DFT results

We ran r²SCAN on AlCdIO6 [P-31c, No. 163] and found that its highest phonon frequency is 786 cm-1, its mean phonon frequency is 419 cm-1, its Debye temperature of the mean phonon frequency is 803 K, its widest phonon gap is 17 cm-1, its zero point energy is 77.8 meV/atom and its isochoric specific heat at 298 K is 0.435 J/(g K).
We ran r²SCAN on ZnCdSi2P4 [I-4, No. 82] and found that its percent change of axes for 1 percent of volume (a) is 0.34 and its percent change of axes for 1 percent of volume (c) is 0.32.